DFT results

Compound	Space group	Method	Volume per atom [A^3/atom]
In3AlPAs3	Pmm2	DFT-PBEsol	26.0
half-Heusler HfPtPb	F-43m	PET-MAD-S 1.6 (machine-learned potential)	22.2